DFT results

Bi2SnTe4, 2D sheet | DFT-PBEsol | formation energy from the elements -0.22 eV atom⁻¹
rhombohedral MgN2Si in R3m, No. 160, +1.5% (0001) biaxial strain | PET-OMat-S+D3(BJ) (machine-learned potential) | energy relative to the unstrained structure 5.808 meV per atom | average in-plane normal stress (+ tensile, − compressive) 5.585 GPa
orthorhombic O6Si2Ti in C222, No. 21 | DFT-PBEsol | formation energy from the elements -2.90 eV atom⁻¹
monoclinic Al6As5P in Pm, No. 6 | DFT (LDA) | mh* (harmonic average over directions) 0.243 m_e